At the PBEsol + Boltzmann transport level, O/NiAl(111) (CsCl type, Al termination, 1 adatom/cell) (128 Å² surface supercell) (remark: the same calculation in r2SCAN missed its lab check on pure metals) shows a diffuse scattering fraction 1 - p (0 for specular scattering) of 0.789, a dρ/d(1/t) per surface in the thick-film limit of 12.35 μΩ cm nm, a diffuse scattering cross-section per defect, σ_diff of 3.1 Å² and a defect-induced increase in the resistivity-thickness product, scaled to a defect density of 1 nm⁻² of 0.48 μΩ cm nm.
According to PBEsol+SOC + Boltzmann transport, body-centred cubic tungsten (110) surface carrying one oxygen adatom per surface cell (114 Å² surface supercell) (remark: the same calculation in r2SCAN missed its lab check) has a diffuse scattering fraction 1 - p (0 for specular scattering) of 0.278, a ⟨Δρ·d⟩ per surface, average over current directions, thick film of 4.38 μΩ cm nm, a (ρ − ρ_bulk)·d per surface of a thick film, current parallel to [001] of 4.74 μΩ cm nm, a (ρ − ρ_bulk)·d per surface of a thick film, current parallel to [1-10] of 4.03 μΩ cm nm, a diffuse scattering cross-section per defect, σ_diff of 24.0 Å² and a defect-induced increase in the resistivity-thickness product, scaled to a defect density of 1 nm⁻² of 3.78 μΩ cm nm.
At the LAK + Boltzmann transport level, the Mo/Si-terminated (100) surface of A15 Mo3Si with one O adatom per cell (95 Å² surface supercell) (remark: the same calculation in r2SCAN missed its lab check on pure metals) shows a diffuse scattering fraction 1 - p (0 for specular scattering) of 0.336, a ⟨Δρ·d⟩ per surface, average over current directions, thick film of 6.77 μΩ cm nm, a thickness times the resistivity added by one surface of a thick film, for current along whichever of two perpendicular surface axes is less resistive of 6.69 μΩ cm nm, an excess resistivity–thickness product per surface of a thick film for transport along the more resistive of two orthogonal surface directions of 6.84 μΩ cm nm, a diffuse scattering cross-section per defect, σ_diff of 22.5 Å² and a defect-induced increase in the resistivity-thickness product, scaled to a defect density of 1 nm⁻² of 4.54 μΩ cm nm.
According to LAK + Boltzmann transport, Al-terminated L12 Al3Sc(100) under a thin melt-quenched TiN layer (layer loading 43 atoms per square nanometre, mean of 2 model structures, 134 Å² cell in plane) (remark: the same calculation in r2SCAN missed its lab check on pure metals; a learned potential made the layer; so thin a layer can crystallize, which makes the result depend on the cell) has a diffuse scattering fraction 1 - p (0 for specular scattering) of 0.817 and a dρ/d(1/t) per surface in the thick-film limit of 21.95 μΩ cm nm.
At the PBEsol + Boltzmann transport level, Al-terminated D022 Al3Hf(001) with a flat, clean surface (single primitive cell in the surface plane, no lateral supercell) (remark: the same calculation in r2SCAN missed its lab check on pure metals) shows a diffuse scattering fraction 1 - p (0 for specular scattering) of 0.232, a dρ/d(1/t) per surface in the thick-film limit of 6.04 μΩ cm nm, a 1 - p, unrelaxed (0 for a specular surface) of 0.219 and a thickness-normalised excess resistivity Δρ·d for one surface of a thick film, 100% diffuse scattering of 25.99 μΩ cm nm.
At the r²SCAN + Boltzmann transport level, face-centred cubic iridium with a clean, flat (322) surface (single primitive cell in the surface plane, no lateral supercell) (remark: this method missed its lab check) shows a diffuse scattering fraction 1 - p (0 for specular scattering) of 0.753, a ⟨Δρ·d⟩ per surface, average over current directions, thick film of 4.73 μΩ cm nm, a (ρ − ρ_bulk)·d per surface of a thick film, current parallel to [01-1] of 3.76 μΩ cm nm, a (ρ − ρ_bulk)·d per surface of a thick film, current parallel to [4-3-3] of 5.70 μΩ cm nm, a 1 - p, unrelaxed (0 for a specular surface) of 0.737 and a thickness-normalised excess resistivity Δρ·d for one surface of a thick film, 100% diffuse scattering of 6.28 μΩ cm nm.
According to r²SCAN + Boltzmann transport, the silicon-terminated (111) face of fluorite-structured CoSi2 with 4.1 chlorine atoms per square nanometer added at random and subsequently annealed (averaged over 2 configurations, as-cleaved spacing of 0.77 Å between the top layer and the next (Co) layer, 147 Å² surface cell) (remark: this method missed its lab check on pure metals) has a diffuse scattering fraction 1 - p (0 for specular scattering) of 0.832 and a dρ/d(1/t) per surface in the thick-film limit of 15.71 μΩ cm nm.
According to r²SCAN + Boltzmann transport, hexagonal close-packed Ru(10-10) with one Ti adsorbate per cell (cleavage plane chosen to leave the surface layer 0.78 Å above the adjacent layer, periodic surface cell of 92 Å²) (remark: this method missed its lab check) has a diffuse scattering fraction 1 - p (0 for specular scattering) of 0.703, a ⟨Δρ·d⟩ per surface, average over current directions, thick film of 4.76 μΩ cm nm, a (ρ − ρ_bulk)·d per surface of a thick film, current parallel to [1-210] of 6.06 μΩ cm nm, a (ρ − ρ_bulk)·d per surface of a thick film, current parallel to [0001] of 3.44 μΩ cm nm, a diffuse scattering cross-section per defect, σ_diff of 23.0 Å² and a defect-induced increase in the resistivity-thickness product, scaled to a defect density of 1 nm⁻² of 1.55 μΩ cm nm.
According to LAK + Boltzmann transport, body-centered cubic Mo(100) covered by a thin melt-quenched SiC overlayer (layer loading 44 atoms per square nanometre, mean of 2 model structures, 159 Å² cell in plane) (remark: the same calculation in r2SCAN missed its lab check; a learned potential made the layer; the bare face reconstructs in this cell) has a diffuse scattering fraction 1 - p (0 for specular scattering) of 0.600 and a dρ/d(1/t) per surface in the thick-film limit of 8.07 μΩ cm nm.
According to LAK + Boltzmann transport, Al-terminated θ-CuAl2(110) with one adsorbed Ti atom per cell (cut with its top layer 1.35 Å above the next (Al) layer, termination variant 1, 163 Å² surface cell) (remark: the same calculation in r2SCAN missed its lab check on pure metals) has a diffuse scattering fraction 1 - p (0 for specular scattering) of 0.581, a ⟨Δρ·d⟩ per surface, average over current directions, thick film of 7.81 μΩ cm nm, a (ρ − ρ_bulk)·d per surface of a thick film, current parallel to [001] of 6.81 μΩ cm nm, a (ρ − ρ_bulk)·d per surface of a thick film, current parallel to [1-10] of 8.81 μΩ cm nm, a diffuse scattering cross-section per defect, σ_diff of 31.0 Å² and a defect-induced increase in the resistivity-thickness product, scaled to a defect density of 1 nm⁻² of 4.16 μΩ cm nm.
According to PBEsol+SOC + Boltzmann transport, IrAl(110) surface (CsCl prototype) with one silicon adatom per simulation cell (101 Å² surface supercell) (remark: the same calculation in r2SCAN missed its lab check on pure metals; a wider cell would probably scatter more) has a diffuse scattering fraction 1 - p (0 for specular scattering) of 0.284, a ⟨Δρ·d⟩ per surface, average over current directions, thick film of 12.34 μΩ cm nm, a (ρ − ρ_bulk)·d per surface of a thick film, current parallel to [001] of 8.18 μΩ cm nm, a (ρ − ρ_bulk)·d per surface of a thick film, current parallel to [1-10] of 16.38 μΩ cm nm, a diffuse scattering cross-section per defect, σ_diff of 9.2 Å² and a defect-induced increase in the resistivity-thickness product, scaled to a defect density of 1 nm⁻² of 3.98 μΩ cm nm.
At the PBEsol + Boltzmann transport level, CsCl-type RuAl(110) with surface roughness modeled by 0.5 monolayer of host atoms added at random lattice positions (arithmetic mean, n = 2 samples, simulation cell 101 Å² in area) (remark: the same calculation in r2SCAN missed its lab check on pure metals; a lower electronic state was found but not used) shows a diffuse scattering fraction 1 - p (0 for specular scattering) of 0.783, a ⟨Δρ·d⟩ per surface, average over current directions, thick film of 8.51 μΩ cm nm, a (ρ − ρ_bulk)·d per surface of a thick film, current parallel to [001] of 5.06 μΩ cm nm and a (ρ − ρ_bulk)·d per surface of a thick film, current parallel to [1-10] of 11.97 μΩ cm nm.
At the r²SCAN + Boltzmann transport level, fcc Cu(111) under a graphene monolayer (89 Å² surface supercell) (remark: this method missed its lab check; the layer has no moiré or disorder to scatter from) shows a diffuse scattering fraction 1 - p (0 for specular scattering) of 0.199 and a dρ/d(1/t) per surface in the thick-film limit of 2.32 μΩ cm nm.
According to r²SCAN + Boltzmann transport, bare, step-free CrB-type HfAl(010) surface with Hf as the terminating layer (termination whose next layer down is (Al) at a depth of 1.00 Å, minimal surface unit cell) (remark: this method missed its lab check on pure metals) has a diffuse scattering fraction 1 - p (0 for specular scattering) of 0.078, a ⟨Δρ·d⟩ per surface, average over current directions, thick film of 1.51 μΩ cm nm, a (ρ − ρ_bulk)·d per surface of a thick film, current parallel to [100] of 0.36 μΩ cm nm, a (ρ − ρ_bulk)·d per surface of a thick film, current parallel to [001] of 2.65 μΩ cm nm, a 1 - p, unrelaxed (0 for a specular surface) of 0.060 and a thickness-normalised excess resistivity Δρ·d for one surface of a thick film, 100% diffuse scattering of 19.24 μΩ cm nm.
At the PBEsol + Boltzmann transport level, C11b MoSi2(110) with a flat, clean surface (142 Å² surface supercell) (remark: the same calculation in r2SCAN missed its lab check on pure metals) shows a diffuse scattering fraction 1 - p (0 for specular scattering) of 0.000, a ⟨Δρ·d⟩ per surface, average over current directions, thick film of 0.00 μΩ cm nm, a (ρ − ρ_bulk)·d per surface of a thick film, current parallel to [1-10] of 0.00 μΩ cm nm, a (ρ − ρ_bulk)·d per surface of a thick film, current parallel to [001] of 0.00 μΩ cm nm, a 1 - p, unrelaxed (0 for a specular surface) of 0.000 and a thickness-normalised excess resistivity Δρ·d for one surface of a thick film, 100% diffuse scattering of 80.69 μΩ cm nm.
According to LAK + Boltzmann transport, clean Al-terminated Al8Mo3(001) surface (C2/m) (cut with its top layer 1.16 Å above the next (Mo) layer, primitive surface cell, cell with β = 101°) (remark: the same calculation in r2SCAN missed its lab check on pure metals) has a diffuse scattering fraction 1 - p (0 for specular scattering) of 0.165, a ⟨Δρ·d⟩ per surface, average over current directions, thick film of 187.32 μΩ cm nm, a (ρ − ρ_bulk)·d per surface of a thick film, current parallel to [010] of 198.72 μΩ cm nm, a (ρ − ρ_bulk)·d per surface of a thick film, current parallel to [100] of 177.40 μΩ cm nm, a 1 - p, unrelaxed (0 for a specular surface) of 0.166 and a thickness-normalised excess resistivity Δρ·d for one surface of a thick film, 100% diffuse scattering of 1138.2 μΩ cm nm.